thermal ALD of Mo on Mo(110) using CpMo(CO)3H followed by HCOOH (doses: 10 Pa for 2 s then 100 Pa for 10 s, with 5 s purges) was studied in a mean-field microkinetic model on rev-vdW-DF2 (worse than guessing on published processes) (remark: this model missed its lab check; the model has no sink for the precursor's carbon, so any that stays limits growth; saturation is unsure, as dense layers rebuild the surface; no growth of Mo, with solid C favoured; that may be false, as this functional puts deposition too far uphill; a gap in growth may be false, as a full layer can jam in the model), where its net Mo growth per cycle at 300 °C equals 0.00 atoms/nm² and its net Mo growth per cycle at 400 °C equals 0.00 atoms/nm².